Simulation summary

compound & symmetry & functional & incompressibility [GPa] \\
\hline
CuAu-type MgIn & - & r2SCAN & 47 \\
ordered Sr$_{0.25}$Ca$_{0.75}$O & Pm$\bar{3}$m & r2SCAN & 110 \\
La1 Ni1 Si2 & Cmcm & r2SCAN & 115 \\
Hf2 Ir1 N1 Zr1 & Cmcm & r2SCAN & 194 \\